- atomic Si on the stepped Rh(211) surface, 1.4 Si atoms/nm², most stable site: RPBE on rescaled rev-vdW-DF2 geometries (remark: the same calculation in rev-vdW-DF2 missed its lab check on pure metals) adsorption energy (Si taken from solid Si, negative if exothermic) -2.06 eV
- atomic S on the stepped Mo(321) surface, 1.8 S atoms/nm², most stable site: r²SCAN+rVV10 on rescaled rev-vdW-DF2 geometries (remark: the same calculation in rev-vdW-DF2 missed its lab check on pure metals) adsorption energy (S taken from gaseous H2S minus H2, negative if exothermic) -3.06 eV